DFT results

compound & symmetry & system & method & remark & result & measured \\
\hline
(10-11) Hf₃O surface & #167 & - & r²SCAN & - & specific surface energy 2.2 J/m² & - \\
Ga8As7N & F-43m & - & r²SCAN & - & net spin moment 0.0 Bohr magnetons per atom & - \\
SnSc₅ & #63 & - & r²SCAN & - & net spin moment 0.4 Bohr magnetons per atom & - \\
ZnMg₂As₂ & #156 & - & HSE & - & calculated smallest direct gap 1.44 eV; calculated Eg^SOC 1.07 eV & - \\
V₃Te₂ & #139 & - & r²SCAN & the magnetic order is undecided & maximum on-site magnetic moment 1.77 Bohr magnetons; spontaneous magnetization 0.18 T; magnitude of the spin polarization at the Fermi level 42 %; energy advantage of parallel spin alignment over the best alternative arrangement -40 meV per magnetic atom & - \\
Mg3Ni2Ga & Fd-3m & (111) surface & r²SCAN & on (111), next to Mg and Ni & r2SCAN E_act for surface dissociation of H₂ (gas-phase initial state) 0.506 eV; final-state energy for H₂ dissociation onto adjacent sites (r2SCAN) -0.79 eV; r2SCAN transition-state energy for H₂ dissociation 0.51 eV & - \\
(100) PdNb₃ surface & #223 & - & r²SCAN & - & work function 4.1 eV & - \\
(11-20) Bi₆SbO₁₂ surface & #148 & - & r²SCAN & - & specific surface energy 0.2 J/m² & - \\
ordered Ge₀.₅Si₀.₅S₂ & #82 & - & a calculation of effective masses (r2SCAN on HSE06's structure, without spin-orbit coupling) & - & splitting between the spin-up and spin-down conduction band minima 0.00 eV; CB to CB+1 separation ΔE at the CBM k-point 1.32 eV; minimum splitting between the top two valence bands near the VBM 0.20 eV; smallest principal effective mass of holes 1.61 m0; highest hole effective mass in any crystal direction 1.62 m0; magnitude of the exchange splitting of the valence band edge 0.00 eV & - \\
In₂Zn₂S₅ & #160 & - & HSE & - & calculated smallest direct gap 0.86 eV & band gap = 2.62 eV (IIIa, 300 K, direct, E perpendicular to c, reflection) \\
L12 AlCu₃ & - & - & r²SCAN & - & enthalpy of formation -0.2 eV atom⁻¹ & AlCu3 (phase not stated): formation enthalpy = -16.8 kcal/mol (298 K) \\
(1-11) Cr₁₂HgBa₁₇S₃₆ surface & #1 & - & r²SCAN & may be polar & specific surface energy 0.6 J/m² & - \\